First-principles data

Within r2SCAN, cubic V3Co3Ga2 (Pn-3m) is found to have an average V Bader charge of 0.77 e, an average Co Bader charge of -0.63 e and an average Ga Bader charge of -0.22 e. monoclinic K2U2ZrS6 (C2/m) was studied in r2SCAN+rVV10, where its average K Bader charge equals 0.82 e, its average U Bader charge equals 1.96 e, its average Zr Bader charge equals 2.09 e and its average S Bader charge equals -1.27 e. GeO (Imm2) was studied in r2SCAN+rVV10, where its average Ge Bader charge equals 1.30 e and its average O Bader charge equals -1.30 e. Within r2SCAN, Ca3Rh2Zn9 (Immm) is found to have an average Ca Bader charge of 1.37 e, an average Rh Bader charge of -0.92 e and an average Zn Bader charge of -0.25 e. orthorhombic WCrB (Pmma) was studied in r2SCAN, where its average W Bader charge equals 0.59 e, its average Cr Bader charge equals 0.52 e and its average B Bader charge equals -1.11 e. monoclinic Cd2SbP2I (C2/c) was studied in r2SCAN+rVV10, where its average Cd Bader charge equals 0.62 e, its average Sb Bader charge equals 0.27 e, its average P Bader charge equals -0.48 e and its average I Bader charge equals -0.55 e. Within r2SCAN, rhombohedral Fe3Se8 (R-3) is found to have an average Fe Bader charge of 0.98 e and an average Se Bader charge of -0.37 e. Within r2SCAN, orthorhombic Y3Pd3Al (Cmcm) is found to have an average Y Bader charge of 1.64 e, an average Pd Bader charge of -1.91 e and an average Al Bader charge of 0.81 e. Ag2SnSe2 (C2/c) was studied in r2SCAN+rVV10, where its average Ag Bader charge equals 0.22 e, its average Sn Bader charge equals 0.90 e and its average Se Bader charge equals -0.67 e. Within r2SCAN, Li6HgSn (R-3m) is found to have an average Li Bader charge of 0.85 e, an average Hg Bader charge of -2.22 e and an average Sn Bader charge of -2.86 e. triclinic Mn2P3O10 (P-1) was studied in r2SCAN+U, where its average Mn Bader charge equals 1.78 e, its average P Bader charge equals 3.88 e and its average O Bader charge equals -1.52 e. Within r2SCAN, YCuAl2 (Cmcm) is found to have an average Y Bader charge of 1.64 e and an average Cu Bader charge of -2.43 e. orthorhombic ordered Sr0.5Ca0.5Ni (Amm2) was studied in r2SCAN, where its average Sr Bader charge equals 1.21 e, its average Ca Bader charge equals 1.26 e and its average Ni Bader charge equals -1.23 e. Within r2SCAN+rVV10, hexagonal Na3La5Cl18 (P-6) is found to have an average Na Bader charge of 0.90 e, an average La Bader charge of 2.13 e and an average Cl Bader charge of -0.74 e. Within r2SCAN, LaScPt2Sn2 (P-3m1) is found to have an average La Bader charge of 1.62 e, an average Sc Bader charge of 1.62 e, an average Pt Bader charge of -1.61 e and an average Sn Bader charge of -0.02 e. Within r2SCAN, orthorhombic Cu4In (Imma) is found to have an average Cu Bader charge of -0.10 e and an average In Bader charge of 0.39 e. Within r2SCAN, hexagonal BaHfSi3O9 (P-6c2) is found to have an average Ba Bader charge of 1.71 e, an average Hf Bader charge of 2.81 e, an average Si Bader charge of 3.33 e and an average O Bader charge of -1.61 e. Within r2SCAN, rhombohedral Y4MgRu2Ag (R-3m) is found to have an average Y Bader charge of 1.44 e, an average Mg Bader charge of 1.04 e, an average Ru Bader charge of -2.76 e and an average Ag Bader charge of -1.30 e. rhombohedral CaAgAl2 (R-3m) was studied in r2SCAN, where its average Ca Bader charge equals 1.33 e, its average Ag Bader charge equals -1.43 e and its average Al Bader charge equals 0.05 e. Within r2SCAN+rVV10, monoclinic RbCuCl4 (C2/c) is found to have an average Rb Bader charge of 0.87 e, an average Cu Bader charge of 1.03 e and an average Cl Bader charge of -0.47 e. Within r2SCAN, trigonal Ti10Ga6N (P-31m) is found to have an average Ti Bader charge of 1.17 e, an average Ga Bader charge of -1.64 e and an average N Bader charge of -1.90 e. tetragonal VCoGa5 (P4/mmm) was studied in r2SCAN, where its average V Bader charge equals 0.89 e, its average Co Bader charge equals -0.57 e and its average Ga Bader charge equals -0.06 e. Within r2SCAN, orthorhombic Pd2Bi2Te (Cmc2_1) is found to have an average Pd Bader charge of -0.37 e, an average Bi Bader charge of 0.43 e and an average Te Bader charge of -0.13 e. Within r2SCAN+rVV10, triclinic C16H14BrCuN2O (P-1) is found to have an average N Bader charge of -1.32 e, an average H Bader charge of 0.06 e, an average Cu Bader charge of 0.66 e, an average C Bader charge of 0.18 e, an average O Bader charge of -1.21 e and an average Br Bader charge of -0.57 e.